DFT results

## lone Pt atom adsorbed on Rh(111) with both in-plane lattice constants expanded by 3%
transition-state theory on RPBE with PBEsol's prefactor results
remark: not checked against measurements; the program warned about an electronic state
adatom hop rate per path along the easy diffusion direction at 25 °C: 6.6e+09 s⁻¹
adatom hop rate per path along the easy diffusion direction at 100 °C: 2e+10 s⁻¹
adatom hop rate per path along the easy diffusion direction at 250 °C: 7.4e+10 s⁻¹

## isolated Cu adatom on Pt(111) under 1.5% biaxial compressive strain
transition-state theory on r²SCAN+rVV10 results
remark: not checked against measurements; the program warned about an electronic state
adatom hop rate per path along the easy diffusion direction at 25 °C: 2e+09 s⁻¹
adatom hop rate per path along the easy diffusion direction at 100 °C: 8.4e+09 s⁻¹
adatom hop rate per path along the easy diffusion direction at 250 °C: 4.3e+10 s⁻¹
adatom hop rate per path along the easy diffusion direction at 400 °C: 1.1e+11 s⁻¹

## single W adatom on the Cu(111) surface alloy with 25 at.% Si in the outermost layer
transition-state theory on r²SCAN+rVV10 results
remark: not checked against measurements; functionals disagree on its spin; the added element's arrangement is assumed
adatom hop rate per path along the easy diffusion direction at 25 °C: 19 s⁻¹
adatom hop rate per path along the easy diffusion direction at 100 °C: 4000 s⁻¹
adatom hop rate per path along the easy diffusion direction at 250 °C: 1.7e+06 s⁻¹
adatom hop rate per path along the easy diffusion direction at 400 °C: 4.9e+07 s⁻¹